Simulation summary

N2H4 adsorbed on Mo(110) precovered with 2.3 acac per nm² (1.75 nm² cell, acac: acetylacetonate) was studied in optB88-vdW//rev-vdW-DF2 (remark: the same calculation in rev-vdW-DF2 missed its lab check on clean surfaces; the layer has a lower arrangement that the search missed; the clean surface's cell may differ in width), where its adsorption energy penalty vs. the clean surface (positive = weaker binding) equals -0.09 eV.